Task: estimate the HSE06 result for Ca on Al's site next to Si on Al's site in alpha-Al2O3 (R-3c) (in its lowest form at each charge) (remark: not checked against measurements).
Answer: P$_{min}$ (q = 0), lowest principal value of the elastic dipole tensor P$_{ij}$ (P > 0 for expansion) 9.5 eV, middle principal value of the elastic dipole tensor P$_{ij}$ at q = 0 (positive = expands the crystal) 16.3 eV and largest principal value of the elastic dipole tensor in charge state 0 (positive for lattice expansion) 16.3 eV